compound & case & functional & remark & result \\
\hline
hydroxylated anatase TiO2(001), with 4.7 terminal OH per nm² & surface Ti atom (bonded to 5 O, and to O of the adsorbate; 1.6 Å below the adsorbate-free surface's top heavy atom) beside intact adsorbed EtOH, coverage 0.78 per nm² & r2SCAN ΔSCF on r2SCAN+rVV10 geometries & the real surface's full reconstruction is left out; less sure for a transition metal in a compound & Ti 2p3/2 BE shift from the substrate signal 0.05 eV; initial-state contribution to the Ti 2p3/2 core-level shift relative to the substrate peak -0.14 eV; final-state term of ΔEB(Ti 2p3/2) relative to the substrate peak 0.19 eV \\
clean C54-TiSi₂(001) slab & surface Ti atom (bonded to 8 Si, and to S of the adsorbate; 0.1 Å below the adsorbate-free surface's top heavy atom) beside reacted SF4 (split into S (on Si and Ti), 3 × F (on Ti) and F (on Si and Ti)), coverage 0.64 per nm² & RPBE ΔSCF on r2SCAN+rVV10 geometries & its lab check passed, but had no case like this; the thin slab distorts; the surface is metastable, as it has a lower form; other products may be lower & Ti 2p3/2 BE shift from the substrate signal 0.41 eV \\
bare, unpassivated (-111) surface of the monoclinic polymorph of HfO₂ & Ti atom (in C9H21O3Ti; bonded to 3 O, and to 2 O of the surface) of the adsorbed product of the step Ti(OiPr)4 → Ti(OiPr)3* + OiPr*, coverage 0.76 per nm² & PBEsol ΔSCF on r2SCAN+rVV10 geometries & not checked against measurements; the product may have lower forms; less sure, as electrons probably drifted into a level that the hole pulls down; less sure for a transition metal in a compound & core-level Ti 2p3/2 binding-energy shift (relative to Ti bonded to 4 O in gaseous Ti(OiPr)4) 0.50 eV \\
bare TiN(100) surface & surface Ti atom (bonded to 5 N, and to Cl of the adsorbate; 0.1 Å below the adsorbate-free surface's top heavy atom; one of 2 alike) beside reacted SiMe2Cl2 (split into C2H6ClSi (on Ti) and Cl (on Ti)), coverage 0.86 per nm² & RPBE ΔSCF on r2SCAN+rVV10 geometries & its lab check passed, but had no case like this; other products may be lower & Ti 2p3/2 BE shift from the substrate signal 0.20 eV \\